Computed values

When the reaction Te (adatom) + P (top layer) → Te (top layer) + P (adatom) (an adatom's exchange into the top layer) on clean (110)-oriented InP surface (1.47 nm² cell) is calculated with transition-state theory on r2SCAN+rVV10 (remark: not checked against measurements), the log10 of the rate constant of crossing the barrier in s⁻¹ (400 °C) is 5.0, the log10 of the rate constant of crossing the barrier in s⁻¹ (550 °C) is 6.5 and the log10 of the rate constant of crossing the barrier in s⁻¹ (700 °C) is 7.4.